At the transition-state theory on r2SCAN+rVV10 level, the reaction O-H* + Ru(EtCp)(NC4H4) → O-Ru(EtCp)* + pyrrole (Ru(EtCp)(NC4H4) = (ethylcyclopentadienyl)(pyrrolyl)ruthenium) on TiN(111), with a full layer of O in the places of the next N, and H on one O in three (0.93 nm² cell, gas at 10 Pa) (remark: this method missed its lab check on sticking probabilities; a higher saddle may lie on the way; an unconfirmed saddle) shows a log10 of the net rate per site in s⁻¹, ignoring competing reactions (150 °C) of -5.7, a log10 of the net rate per site in s⁻¹, ignoring competing reactions (250 °C) of -4.2, a log10 of the net rate per site in s⁻¹, ignoring competing reactions (350 °C) of -3.7 and a log10 of the net rate per site in s⁻¹, ignoring competing reactions (450 °C) of -3.3.

At the transition-state theory on HSE06-D3(BJ)//r2SCAN+rVV10 level, the reaction N-H* + IiPr → N* and (IiPr·H)* (IiPr = 1,3-diisopropylimidazol-2-ylidene) on amorphous Si3N4 with 4.3 NH2 and 4.3 NH per nm² (2.33 nm² cell, gas at 10 Pa) (remark: r2SCAN+rVV10 missed its lab check on sticking probabilities; its edge-sharing tetrahedra may be unusually reactive; one patch of a glass that a learned potential made; the product can fall back, so it assumes a further step that takes 1 s; the slab has a lower form) shows a log10 of the net rate per site in s⁻¹, ignoring competing reactions (150 °C) of -5.4, a log10 of the net rate per site in s⁻¹, ignoring competing reactions (250 °C) of -6.9, a log10 of the net rate per site in s⁻¹, ignoring competing reactions (350 °C) of -8.0 and a log10 of the net rate per site in s⁻¹, ignoring competing reactions (450 °C) of -8.8.

At the transition-state theory on rev-vdW-DF2//r2SCAN+rVV10 level, the reaction F* + HfCp(NMe2)3 → NMe2* + Hf(C5H5)F(NMe2)2 (HfCp(NMe2)3 = (cyclopentadienyl)tris(dimethylamido)hafnium) on amorphous SiO2 with 4.1 F per nm² (1.45 nm² cell, gas at 10 Pa) (remark: this method missed its lab check on sticking probabilities; a higher saddle may lie on the way; a lower path may exist; one patch of a glass that a learned potential made; the slab has a lower form) shows a log10 of the net rate per site in s⁻¹, ignoring competing reactions (150 °C) of 2.6, a log10 of the net rate per site in s⁻¹, ignoring competing reactions (250 °C) of 1.2, a log10 of the net rate per site in s⁻¹, ignoring competing reactions (350 °C) of 0.3 and a log10 of the net rate per site in s⁻¹, ignoring competing reactions (450 °C) of -0.3.

At the transition-state theory on ωB97M-V//r2SCAN+rVV10 level, the reaction O-H* + Ru(EtCp)(dmpd) → O-Ru(dmpd)* + EtCpH (Ru(EtCp)(dmpd) = (2,4-dimethylpentadienyl)(ethylcyclopentadienyl)ruthenium) on amorphous Al2O3 surface bearing 7.2 OH groups per nm² (lateral cell area 1.11 nm², under 10 Pa of gas) (remark: r2SCAN+rVV10 missed its lab check on sticking probabilities; crowded by its periodic images; one patch of a glass that a learned potential made; the slab has a lower form; with estimated vibrations) shows a log10 of the net rate per site in s⁻¹, ignoring competing reactions (150 °C) of -21.3, a log10 of the net rate per site in s⁻¹, ignoring competing reactions (250 °C) of -16.7, a log10 of the net rate per site in s⁻¹, ignoring competing reactions (350 °C) of -14.0 and a log10 of the net rate per site in s⁻¹, ignoring competing reactions (450 °C) of -12.1.

At the transition-state theory on rev-vdW-DF2//r2SCAN+rVV10 level, the reaction O-H* + MoO2Cl2 → O-MoOCl2(OH)* at a full inhibitor layer of acetic acid (bound by AcOH + OH* → C2H3O2* + H2O; 3.9 per nm²), less one molecule per cell, on amorphous Ta2O5 with 4.7 OH per nm² (1.27 nm² cell, gas at 10 Pa) (remark: not checked against measurements; from a constrained structure, not a true saddle; one patch of a glass that a learned potential made; other bonds change too; the product can fall back, so it assumes a further step that takes 1 s; the slab has a lower form; with estimated vibrations) shows a log10 of the net rate per site in s⁻¹, ignoring competing reactions (250 °C) of -6.1, a log10 of the net rate per site in s⁻¹, ignoring competing reactions (400 °C) of -7.8 and a log10 of the net rate per site in s⁻¹, ignoring competing reactions (550 °C) of -8.9.

At the transition-state theory on HSE06-D3(BJ)//r2SCAN+rVV10 level, the reaction MoCl5 → MoCl4* + Cl* at a full inhibitor layer of (dimethylamino)trimethylsilane (bound by SiMe3(NMe2) + H* → SiC3H9* + C2H7N; 2.5 per nm²) on amorphous HfO2 surface bearing 6.7 OH groups per nm² (lateral cell area 1.19 nm², under 10 Pa of gas) (remark: not checked against measurements; one patch of a glass that a learned potential made; the product can fall back, so it assumes a further step that takes 1 s; with estimated vibrations) shows a log10 of the net rate per site in s⁻¹, ignoring competing reactions (250 °C) of -13.9, a log10 of the net rate per site in s⁻¹, ignoring competing reactions (400 °C) of -13.9 and a log10 of the net rate per site in s⁻¹, ignoring competing reactions (550 °C) of -13.9.

At the transition-state theory on HSE06-D3(BJ)//r2SCAN+rVV10 level, the reaction O-H* + MoO2Cl2 → O-MoO2Cl* + HCl at a full inhibitor layer of 3-hexyne (bound by hexyne + H* → C6H11*; 2.7 per nm²), less one molecule per cell, on amorphous TiO2 surface bearing 4.1 OH groups per nm² (lateral cell area 1.46 nm², under 10 Pa of gas) (remark: not checked against measurements; an unconfirmed saddle; one patch of a glass that a learned potential made; the separated products may be too high; with estimated vibrations) shows a log10 of the net rate per site in s⁻¹, ignoring competing reactions (250 °C) of 4.2, a log10 of the net rate per site in s⁻¹, ignoring competing reactions (400 °C) of 4.2 and a log10 of the net rate per site in s⁻¹, ignoring competing reactions (550 °C) of 4.1.

According to transition-state theory on HSE06-D3(BJ)//r2SCAN+rVV10, the reaction [C2H3O2]* + MoCl5 → Cl* + [C2H3O2]MoCl4* at a full inhibitor layer of acetic acid (bound by AcOH + OH* → C2H3O2* + H2O; 5.6 per nm²) on Cu2O(100) with 5.6 bridging OH/nm² (model of native copper oxide) (lateral cell area 1.43 nm², under 10 Pa of gas) (remark: not checked against measurements; from a constrained structure, not a true saddle; its electronic state is in doubt; the product can fall back, so it assumes a further step that takes 1 s; the top may be a constrained point on the way into the layer; with estimated vibrations) has a log10 of the net rate per site in s⁻¹, ignoring competing reactions (250 °C) of -2.9, a log10 of the net rate per site in s⁻¹, ignoring competing reactions (400 °C) of -5.1 and a log10 of the net rate per site in s⁻¹, ignoring competing reactions (550 °C) of -6.6.